CaCo2As2, (101) film, about 11 Å thick (on the ordered crystal's own axes) by GGA-PBE => calculated bandgap energy 0.00 eV
SnZnAsSb (R3m), (11-20) surface, thickness t = 10.6 Å by r²SCAN => calculated bandgap energy 0.48 eV